DFT results

At the DFT-HSE06 level, strontium disilicide (P6$_3$/mmc, No. 194) (remark: doubtful: it includes the strain energy of another functional's geometry) shows an energy relative to the I41/amd structure of 10.96 meV/atom. At the DFT (LDA) level, yttrium vanadate (P4/nbm, No. 125) shows an energy relative to the I41/amd structure of 60.29 meV/atom.